DFT results

We ran r2SCAN meta-GGA on VHf₂C₃ (Immm) (remark: doubtful: it includes the strain energy of another functional's geometry) and found that its excess enthalpy over a mechanical mixture of Fm-3m HfC and Fm-3m VC is 114.9 meV/atom.

When VTiGeSi₃ (C222) is calculated with DFT (PBEsol), the DOS within ~0.4 eV of EF is 0.368 states/eV per atom.

When a neutral H interstitial in Sr3AsCl3 (Pm-3m) (28-atom cell) is calculated with DFT (PBEsol), the maximum host-atom displacement is 0.128 Å.

We ran r2SCAN meta-GGA on a sheet of NbO2 (P63/mmc) (2 layers) and found that its work function is 7.22 eV.